- diamond cubic silicon, carbon–germanium defect pair (C_i–Ge_Si): hybrid DFT (HSE06) pair binding energy ((Ge_Si-C_i)^{+1} from Ge_Si^{0} + C_i^{+1}, > 0 is attractive) 0.08 eV, pair binding energy ((Ge_Si-C_i)^{0} from Ge_Si^{0} + C_i^{0}, > 0 is attractive) 0.08 eV, pair binding energy ((Ge_Si-C_i)^{-1} from Ge_Si^{0} + C_i^{-1}, > 0 is attractive) 0.08 eV
- Co4Pt(110) [I4/m], Co-terminated, with Co and Pt beneath: DFT (r2SCAN) E_vac − EF 4.2 eV
- PdIrTe4 [P2/m]: r²SCAN+rVV10 enthalpy of formation -0.3 eV/atom
- BaCu2Se2 [Pnma], Cu vacancy, site 4c at 0.06 0.25 0.89, in the growth that favours it most: r²SCAN with HSE06 band edges energy of formation for net charge 0 with the electron chemical potential at the VBM 0.41 eV, energy of formation for net charge -1 with the electron chemical potential at the VBM 0.43 eV
- LaCuOTe [P4/nmm], neutral La vacancy, La-rich: DFT (r2SCAN) formation energy before geometry optimization 9.12 eV
- monoclinic HfO2 [P21/c], La on Hf's site next to Si on Hf's site: hybrid DFT (HSE06) (remark: some electrons of La_Hf–Si_Hf(-3) may be the host's own) (-1/-3) charge transition level above the VBM 5.24 eV, (-1/-3) charge transition level below the CBM 0.45 eV
- monoclinic ZrO2 [P21/c], Ba on Zr's site: hybrid DFT (HSE06) (remark: the host may rearrange around Ba_Zr(+2); a lower state of Ba_Zr(+2) may be missing; shallow levels aren't counted) most positive stable net charge 2 e
- A15 Mo3Al [Pm-3n], Al_Mo + Mo_Al antisite pair, charge: 0: DFT (r2SCAN) formation energy of a close antisite pair 2.48 eV